DFT (LDA) predicts that Cd$_3$S$_2$Te in P-3m1, No. 164 (remark: without LO-TO splitting) has a highest zone-center phonon frequency of 244 cm⁻¹.

DFT (r2SCAN) predicts that a freestanding sheet of boron nitride (+0.8% biaxial strain in its plane) (remark: without LO-TO splitting) has a highest zone-center phonon frequency of 1318 cm⁻¹.